| Compound | Space group | Case | Theory | Result |
|---|---|---|---|---|
| LiMg₂Al₂PTe₄ | C222₁ | - | r2SCAN meta-GGA | cell volume per atom 28.9 Å^3/atom |
| Na₂Li₂Sr₂CaSi₂N₆ | Cm | - | HSE06 hybrid DFT | theoretical VBM–CBM gap 3.24 eV |
| Ba₉Sb₂Te₆ | R3̄ | - | r²SCAN+rVV10 | ρ 4.72 g cm⁻³; energy relative to competing phases 86 meV per atom; cohesive energy 4.20 eV per atom |
| PbGe₁₂Si₁₁O₄₆(O₂) | P1 | - | r2SCAN meta-GGA | total magnetic moment per atom 0.00 μB/atom |
| La₃BiN | Cmcm | - | r²SCAN+rVV10 | total magnetic moment per atom 0.00 μB/atom |
| KAu4In6 | P-6m2 | (20-21) surface | r2SCAN meta-GGA | γ_surf 0.57 J m-2 |
| ZrWTeO₈ | P2 | - | r2SCAN meta-GGA | G-modulus 41 GPa; Young's modulus (Y) 110 GPa |
| LiSc3S4 | R-3m | (01-18) surface | r2SCAN meta-GGA | work function φ 3.11 eV |
| Hf₉AlSi₄ | Fmmm | - | a learned potential, on a structure that the potential relaxed and DFT didn't | formation energy from a machine-learning potential on its own relaxed structure without DFT relaxation -0.691 eV per atom; machine-learned force field energy above the hull of competing phases (MLFF-optimised geometry, not optimised by DFT) 36 meV per atom |
| Cu2AuO3 | P2/m | - | r2SCAN meta-GGA | ρ 8.52 g cm⁻³; energy relative to competing phases 102 meV per atom; cohesive energy 3.77 eV per atom; density of states at the Fermi level 0.17 per eV per atom |
| Cs₂Cu₃O₄ | R3̄m | - | r²SCAN+U+rVV10 | cell volume per atom 17.7 Å^3/atom |
| Cu5Sn4 | Pmm2 | - | r2SCAN meta-GGA | compression modulus 94 GPa |
| Sc₈Ag₄Ga₃Sn | Pm3̄m | - | r2SCAN meta-GGA | compression modulus 88 GPa |
| Sc₃Zn₃N | Fd3̄m | - | r2SCAN meta-GGA | ρ 5.31 g cm⁻³; energy relative to competing phases -3 meV per atom; cohesive energy 3.96 eV per atom; density of states at the Fermi level 0.41 per eV per atom |
| La2Ni2O5 | C2/c | - | r²SCAN+U | G-modulus 41 GPa; Young's modulus (Y) 112 GPa |
| Sc6SbSe3 | P21/m | - | r2SCAN meta-GGA | G-modulus 34 GPa; Young's modulus (Y) 87 GPa |